MACE-MPA-0 (machine-learned potential) run on Co5Pd4Ni3 (Cm), neutral Co-on-Pd antisite (next to 4 Co, 2 Ni and 6 Pd), 36-atom cell, from the pure elements finished: formation energy = -0.06 eV
BEEF-vdW run on Y6In2O (Fm-3m), neutral In vacancy, vs. pure elements, 36 atoms/cell (remark: doubtful: it includes the strain energy of another functional's geometry) finished: formation energy = 3.71 eV
r2SCAN+D3(BJ) run on Sr2Zn2Sb2O (P6_3/mmc), neutral Li in an interstitial position, vs. pure elements, 42 atoms/cell finished: formation energy = 0.10 eV
r2SCAN run on Co2PdNiTe6 (R3), neutral Co vacancy (next to 1 Pd and 6 Te), vs. pure elements, 30 atoms/cell (remark: doubtful: it relaxed to a cell whose proportions differ from the given one's by over 8%) finished: formation energy = 0.21 eV